{"compound": "pentamolybdenum trisilicide(110) slab", "space_group": "I4/mcm", "system": "outer planes as cut: Mo2Si2/Mo2/Si/Mo2 at depths of 0.0/1.4/2.3/2.4 Å, axes: 9.7 × 9.7 × 4.9 Å", "method": "rev-vdW-DF2", "remark": "not checked against measurements", "γ_surf (at mid-range chemical potentials) [J m-2]": 2.6, "γ_surf (Si-poor limit) [J m-2]": 2.7, "γ_surf (Si-rich limit) [J m-2]": 2.6}
{"compound": "clean (0001) facet of Ru", "system": "reaction [C3H9OSi]* + Hf(NMe2)4 → NMe2* + [C3H9OSi]Hf(NMe2)3* (Hf(NMe2)4 = tetrakis(dimethylamido)hafnium) at a full inhibitor layer of methoxytrimethylsilane (bound by SiMe3(OMe) → SiC4H11O* + ½ H2; 2.5 per nm²), 1.57 nm² of surface per supercell", "method": "rev-vdW-DF2//r2SCAN+rVV10", "remark": "not checked against measurements", "E(adsorbed products) − E(separated reactants) [eV]": 0.49}